Simulation summary

When the reaction Ru(acac)2(CO)2(g) + 4/3 Al(CH3)3(g) → RuAl(s) + 1/3 Al(acac)(CH3)2(g) + 5/3 CH3CCC(CH3)O(g) + 17/6 CO(g) + 5/2 CH4(g) + 5/6 H2O(g) (acac: acetylacetonate) is calculated with r2SCAN+rVV10//rev-vdW-DF2 (remark: this method missed its lab check, putting depositions too far uphill), the ΔE$_{rxn}$ (electronic) is 3.82 eV, the Gibbs reaction energy at 200 °C, all gases at 1 bar each is -0.64 eV, the Gibbs reaction energy at 300 °C, all gases at 1 bar each is -1.50 eV and the Gibbs reaction energy at 400 °C, all gases at 1 bar each is -2.35 eV.
When the reaction Ir(CH2CHCHCH2)Cp(g) + 30/13 H2O(g) → Ir(s) + 10/13 CpH(g) + CH2CHCHCH2(g) + 15/13 CO2(g) + 5/2 H2(g) is calculated with r2SCAN+rVV10//rev-vdW-DF2 (remark: this method missed its lab check, putting depositions too far uphill), the ΔE$_{rxn}$ (electronic) is 0.58 eV, the Gibbs reaction energy at 200 °C, all gases at 1 bar each is -1.26 eV, the Gibbs reaction energy at 300 °C, all gases at 1 bar each is -1.54 eV and the Gibbs reaction energy at 400 °C, all gases at 1 bar each is -1.83 eV.
When the reaction 1/2 [RuCl2(CO)3]2(g) + H2(g) → Ru(s) + 3 CO(g) + 2 HCl(g) is calculated with optB88-vdW//rev-vdW-DF2 (remark: this method missed its lab check, putting depositions too far uphill), the ΔE$_{rxn}$ (electronic) is 3.27 eV, the Gibbs reaction energy at 200 °C, all gases at 1 bar each is 0.58 eV, the Gibbs reaction energy at 300 °C, all gases at 1 bar each is 0.06 eV and the Gibbs reaction energy at 400 °C, all gases at 1 bar each is -0.44 eV.
We ran rev-vdW-DF2 on the reaction [RuCl2(CO)3]2(g) + 13 SiH2Cl2(g) → Ru2Si3(s) + 10 SiHCl3(g) + 6 CO(g) + 8 H2(g) (remark: this method missed its lab check, putting depositions too far uphill) and found that its ΔE$_{rxn}$ (electronic) is -0.79 eV, its Gibbs reaction energy at 200 °C, all gases at 1 bar each is -7.03 eV, its Gibbs reaction energy at 300 °C, all gases at 1 bar each is -8.18 eV and its Gibbs reaction energy at 400 °C, all gases at 1 bar each is -9.34 eV.
When the reaction 3 Mo(C6H6)2(g) + 2 SiH3Cl(g) → Mo3Si(s) + 6 C6H6(g) + SiCl2(g) + 3 H2(g) is calculated with RPBE//rev-vdW-DF2 (remark: this method missed its lab check, putting depositions too far uphill), the ΔE$_{rxn}$ (electronic) is -5.53 eV, the Gibbs reaction energy at 200 °C, all gases at 1 bar each is -9.04 eV, the Gibbs reaction energy at 300 °C, all gases at 1 bar each is -9.75 eV and the Gibbs reaction energy at 400 °C, all gases at 1 bar each is -10.45 eV.
We ran r2SCAN+rVV10//rev-vdW-DF2 on the reaction Rh(cod)Cp(g) + 13 O2(g) → Rh(s) + 13 CO2(g) + 17/2 H2(g) (cod: 1,5-cyclooctadiene) (remark: this method missed its lab check, putting depositions too far uphill) and found that its ΔE$_{rxn}$ (electronic) is -49.98 eV, its Gibbs reaction energy at 200 °C, all gases at 1 bar each is -55.36 eV, its Gibbs reaction energy at 300 °C, all gases at 1 bar each is -56.24 eV and its Gibbs reaction energy at 400 °C, all gases at 1 bar each is -57.14 eV.
When Mo(s) formation from MoBr$_4$(g) and 2 HCOOH(g) with 2 CO$_2$(g) and 4 HBr(g) as by-products is calculated with rev-vdW-DF2 (remark: this method missed its lab check, putting depositions too far uphill), the ΔE$_{rxn}$ (electronic) is 0.85 eV, the Gibbs reaction energy at 200 °C, all gases at 1 bar each is -1.22 eV, the Gibbs reaction energy at 300 °C, all gases at 1 bar each is -1.57 eV and the Gibbs reaction energy at 400 °C, all gases at 1 bar each is -1.91 eV.
We ran r2SCAN+rVV10//rev-vdW-DF2 on the reaction CoCp(CO)2(g) + AlI3(g) + 5/2 H2(g) → CoAl(s) + CH3CHCH2(g) + C2H4(g) + 2 CO(g) + 3/2 I2(g) (remark: this method missed its lab check, putting depositions too far uphill) and found that its ΔE$_{rxn}$ (electronic) is 2.61 eV, its Gibbs reaction energy at 200 °C, all gases at 1 bar each is 1.96 eV, its Gibbs reaction energy at 300 °C, all gases at 1 bar each is 1.77 eV and its Gibbs reaction energy at 400 °C, all gases at 1 bar each is 1.59 eV.
When the reaction 5 Al(C2H5)3(g) + TiBr4(g) → TiAl(s) + 4 Al(C2H5)2Br(g) + 7/2 C2H4(g) + 7/2 C2H6(g) is calculated with RPBE//rev-vdW-DF2 (remark: this method missed its lab check, putting depositions too far uphill), the ΔE$_{rxn}$ (electronic) is -0.94 eV, the Gibbs reaction energy at 200 °C, all gases at 1 bar each is -4.05 eV, the Gibbs reaction energy at 300 °C, all gases at 1 bar each is -4.66 eV and the Gibbs reaction energy at 400 °C, all gases at 1 bar each is -5.26 eV.
We ran rev-vdW-DF2 on the reaction 2 Al(CH3CH(CH2)CH3)3(g) + NiCp(NO)(g) → NiAl(s) + AlCp(g) + 6 CH3C(CH2)CH3(g) + 3 H2(g) + NO(g) (remark: this method missed its lab check, putting depositions too far uphill) and found that its ΔE$_{rxn}$ (electronic) is 4.58 eV, its Gibbs reaction energy at 200 °C, all gases at 1 bar each is -2.00 eV, its Gibbs reaction energy at 300 °C, all gases at 1 bar each is -3.18 eV and its Gibbs reaction energy at 400 °C, all gases at 1 bar each is -4.36 eV.
We ran RPBE//rev-vdW-DF2 on the reaction 3 Rh(acac)3(g) + 2 Si2H6(g) → Rh3Si4(s) + 9 CH3CCH(g) + 9 CH2CO(g) + 3/2 H2(g) + 9 H2O(g) (acac: acetylacetonate) (remark: this method missed its lab check, putting depositions too far uphill) and found that its ΔE$_{rxn}$ (electronic) is 16.24 eV, its Gibbs reaction energy at 200 °C, all gases at 1 bar each is -4.00 eV, its Gibbs reaction energy at 300 °C, all gases at 1 bar each is -7.87 eV and its Gibbs reaction energy at 400 °C, all gases at 1 bar each is -11.71 eV.
When the reaction Ti(N(CH3)2)3Cp(g) + Si2Cl6(g) + 4 H2(g) → TiSi2(s) + 3 CH3NCH2(g) + 5/2 C2H4(g) + 6 HCl(g) is calculated with RPBE//rev-vdW-DF2 (remark: this method missed its lab check, putting depositions too far uphill), the ΔE$_{rxn}$ (electronic) is 6.64 eV, the Gibbs reaction energy at 200 °C, all gases at 1 bar each is 2.07 eV, the Gibbs reaction energy at 300 °C, all gases at 1 bar each is 1.17 eV and the Gibbs reaction energy at 400 °C, all gases at 1 bar each is 0.28 eV.